Calculated properties

aqueous oxidation of the Si-C bond in Si(OH)F₂-CH₃, a cluster model of a low-k organosilicate, by H₂O₂ with F⁻, 3 extra waters included explicitly, relative to the preassociated etchant at 1 M, multistep oxidation path by ωB97M-V/C-PCM//B3LYP-D4 (remark: this method missed its lab check) => G_rel of the reactant complex (RC) at 25 °C, with the infinitely separated reactants set to zero 10.0 kJ/mol, ΔG‡(TS1) vs. separated reactants (Si–O formation + H transfer, 25 °C) 32.1 kJ/mol, ΔG(separated reactants → intermediate adduct) at 25 °C 25.8 kJ/mol, product-complex free energy at 25 °C, referenced to the free reactants -341.0 kJ/mol
O adsorbed on clean ZrN(100), coverage 4.8 nm⁻², removal of one surface atom as NO(g), 0.84 nm² slab cell by rev-vdW-DF2//r2SCAN+rVV10 (remark: not checked against measurements; a rebuilt layer, which a real surface needn't reach; an upper bound) => ΔE_rem (minimum over sites found, any ligands supplied by the surface) 10.47 eV
the reaction SiH3CH3* → SiH2CH3* + H* on Si-terminated CoSi2(111) precovered with 16.1 Si per nm², 1.12 nm² cell by optB88-vdW//rev-vdW-DF2 (remark: the same calculation in rev-vdW-DF2 missed its lab check on clean surfaces' barriers; it binds differently on the clean surface) => change in transition-state energy from the clean surface, with both energies relative to the gas 0.20 eV
Ge(111), with one H on each top Ge atom, reaction Ge-H* + ZnEt2 → Ge-ZnEt* + C2H6 (ligand exchange on a hydrogen-ended surface), in-plane supercell area 1.25 nm² by ωB97M-V//r2SCAN+rVV10 with a CCSD(T) cluster correction (remark: not checked against measurements) => binding energy before reaction (negative if bound) -0.47 eV, energy of the separated products relative to the separated reactants -1.24 eV, reaction energy from separated reactants to adsorbed products, before desorption -1.51 eV, energy needed to release the adsorbed product into the gas phase 0.27 eV
reaction AlH3(N(CH3)3)* → AlH3* + N(CH3)3* on Al/Ni-terminated NiAl(110) precovered with 3.0 (EtCp) per nm², slab cell with a surface area of 1.64 nm² by harmonic transition-state theory on optB88-vdW//rev-vdW-DF2 (remark: the same calculation in rev-vdW-DF2 missed its lab check on clean surfaces' barriers; the layer rearranges into a higher form than its reference, and a lower one may exist; only an estimate, as no saddle converged; may be too fast, as any rise to the separated fragments isn't counted) => decadic logarithm of the forward rate coefficient in s⁻¹ at 200 °C 4.1, decadic logarithm of the forward rate coefficient in s⁻¹ at 300 °C 5.4, decadic logarithm of the forward rate coefficient in s⁻¹ at 400 °C 6.4
defect complex of an oxygen vacancy and an added chlorine atom near the a-HfO₂/a-SiO₂ heterointerface, at a depth of 0.3 Å in amorphous HfO₂ from interface 1 by r2SCAN (remark: one site in one model; a metastable level in HSE06; the same calculation in HSE06 missed its lab check) => trap energy ET − EV for the +1/0 transition, with respect to the a-HfO₂ valence band 4.10 eV, trap energy ET − EV for the 0/-1 transition, with respect to the a-HfO₂ valence band 2.04 eV
Si₃N₄ with an overlayer of SiO₂, Si atom (bonded to 3 N at 1.75 to 1.79 Å and 1 Si at 2.43 Å; 1.5 Å from the defect's centre; 0.5 Å into the amorphous Si3N4 from the interface) at an O vacancy (charge 0; 0.3 Å into the amorphous Si3N4 from the interface) in a stack by PBEsol ΔSCF on HSE06 geometries (remark: atoms' shifts narrowly missed their lab check; one small model of the interface; the frozen core made Si's shifts 12% too large in test molecules) => Si 2p chemical shift relative to the same atom in the absence of the defect -0.55 eV, initial-state contribution to the Si 2p core-level shift relative to the same atom without the defect -0.13 eV, Si 2p ΔBE, final-state part (with defect minus without, same atom) -0.42 eV
a single Ir adatom at a B step (with a triangular microfacet) of Zr(0001) by RPBE (remark: the same calculation in r2SCAN+rVV10 missed its lab check on barriers; the program warned about an electronic state; the slab's magnetism may be an artefact) => upper-terrace diffusion barrier (hopping) 0.349 eV, activation energy for adatom hopping along the foot of the step 0.115 eV, downhill hopping barrier across the step, from the upper edge 1.792 eV, ESB for a descending hop (descent transition state relative to terrace transition state) 1.366 eV, push-out barrier for step descent, from the upper edge 0.407 eV, excess energy of the exchange-descent transition state over the terrace-diffusion transition state -0.018 eV